Computed values

Calculations on Sr replacing La in LaScGa$_2$ in P4/mmm, #123 (1 in 8) with HSEsol yield a density of states N(E) averaged over approximately E$_F$ ± 0.4 eV of 0.464 states/eV per atom.

Calculations on WMoGeSi$_3$ in P4/mmm, #123 with MS-PBEl yield a density of states N(E) averaged over approximately E$_F$ ± 0.4 eV of 0.136 states/eV per atom.

Calculations on a neutral Bi antisite on the In site in Pt$_9$In$_2$Bi in P4/mmm, #123 (24-atom cell) with mBEEF yield a density of states N(E) averaged over approximately E$_F$ ± 0.4 eV of 0.481 states/eV per atom.

Calculations on BaNiZnGe$_2$ in F222, #22 with GGA-PBEsol yield a density of states N(E) averaged over approximately E$_F$ ± 0.4 eV of 0.565 states/eV per atom, a G$_{Hill}$ of 26.06 GPa, a Young's modulus E in the Hill approximation of 69.35 GPa, a Hill-averaged Poisson ratio of 0.331, a longitudinal sound velocity v$_l$ (polycrystalline) of 3.868 km s⁻¹ and a transverse sound velocity v$_t$ of the polycrystalline aggregate of 1.945 km s⁻¹.